Crystal, Symmetry, System, Functional, Remark, Result
interstitial Sn in amorphous TiO2, -, "q = +2, EF = Eg/2 above the VBM, average of the lowest-energy sites of all cells", HSE06 on r2SCAN geometries, not checked against measurements; a learned potential made the glass, solution energy (against a free Sn atom) -4.79 eV
NbAl3, "I4/mmm, tetragonal", "Al-site Ta (Ta_{Al}), energetically preferred site among the inequivalent ones", optB86b-vdW on r2SCAN geometries, not checked against measurements, solution energy (against bulk Ta and bulk Al) 1.37 eV
NiAl, "Pm-3m, cubic", "Al-site Sb (Sb_{Al}), chemical-potential range limited by precipitation of the pure elements or by vacancies forming spontaneously, without other compounds as competing phases", PBEsol on r2SCAN geometries, not checked against measurements, "solution energy (Ni-rich, Sb from bulk Sb) 0.54 eV; solution energy (Al-rich, Sb from bulk Sb) 1.66 eV"
RuTi, "Pm-3m, cubic", Ti-site Ag (Ag_{Ti}), optB86b-vdW on r2SCAN geometries, not checked against measurements; may not be converged with the cell's size, solution energy (against bulk Ag and bulk Ti) 2.42 eV
Mo2C, "Pbcn, orthorhombic", "Mo-site Nb (Nb_{Mo}), chemical-potential range limited by precipitation of the pure elements or by vacancies forming spontaneously, without other compounds as competing phases", PBEsol on r2SCAN geometries, not checked against measurements, "solution energy (Mo-rich, Nb from bulk Nb) -0.67 eV; solution energy (C-rich, Nb from bulk Nb) -0.98 eV"
one extra Rh atom in a BPSG network with three B and two P to every 14 Si, -, "q = +2, EF = Eg/2 above the VBM, average of the lowest-energy sites of all cells", r2SCAN, not checked against measurements; the glass is a bond-switching model, solution energy (against bulk Rh) 5.36 eV; solution energy (against a free Rh atom) -0.04 eV
TiC, "Fm-3m, cubic", "Ar at an interstitial site (Ar_{i}), Ar replaces C and the displaced C goes off-lattice (lowest-energy site), 6 Ti/4 C neighbours, vs. Ar gas", r2SCAN, "not checked against measurements; the lowest interstitial has a host atom off its site, which may take a high barrier to reach", solution energy (without zero-point energy) 9.39 eV; solution energy (with zero-point energy) 9.45 eV
a-LaAlO3, -, "one H2O molecule, lowest-energy solute site in one amorphous cell, centred 2.41 Å from the nearest atom of the solute-free host, minimum solute–host separation r(H–O) = 1.53 Å", rev-vdW-DF2 on r2SCAN+rVV10 geometries, "not checked against measurements; a learned potential made the glass; for the intact gas, which may also react with the glass", "solution energy (from the free gas, negative if bound) -0.96 eV"
NbN, "P-6m2, hexagonal", Nb-site Ga (Ga_{Nb}), PBEsol on r2SCAN geometries, not checked against measurements, solution energy (against bulk Ga and bulk Nb) 4.01 eV
Ni2Al3, "P-3m1, trigonal", "Al-site Au (Au_{Al}), energetically preferred site among the inequivalent ones", PBEsol on r2SCAN geometries, not checked against measurements, solution energy (against bulk Au and bulk Al) 0.97 eV
NbC, "Fm-3m, cubic", Li at an interstitial site (Li_{i}), optB86b-vdW on r2SCAN geometries, not checked against measurements, solution energy (against bulk Li) 3.82 eV
RuSi, "Pm-3m, cubic", "Ru-site Sc (Sc_{Ru}), chemical-potential range limited by precipitation of the pure elements or by vacancies forming spontaneously, without other compounds as competing phases", PBEsol on r2SCAN geometries, not checked against measurements; may not be converged with the cell's size, "solution energy (Ru-rich, Sc from bulk Sc) 1.36 eV; solution energy (Si-rich, Sc from bulk Sc) 0.44 eV"
amorphous GeSe2, -, "one CH4 molecule, at one cell's lowest site, centred 3.43 Å from the nearest atom of the undisturbed glass, closest contact H to Se 2.87 Å", PBE0-D3(BJ) on r2SCAN+rVV10 geometries, not checked against measurements; a learned potential made the glass, "solution energy (from the free gas, negative if bound) -0.27 eV"
Mo2N, "I4_1/amd, tetragonal", N-site Pd (Pd_{N}), PBEsol on r2SCAN geometries, "not checked against measurements; the host's order may not be its lowest; the perfect host can distort, which makes this less sure", solution energy (against bulk Pd and N2) 6.32 eV
Ta4N5, "I4/m, tetragonal", Ta-site Ga (Ga_{Ta}), r2SCAN, not checked against measurements, solution energy (against bulk Ga and bulk Ta) 2.92 eV
ZrSi2, Cmcm, "Nb on Si's site, the lowest of the inequivalent sites", PBEsol on r2SCAN geometries, not checked against measurements, solution energy (against bulk Nb and bulk Si) 1.63 eV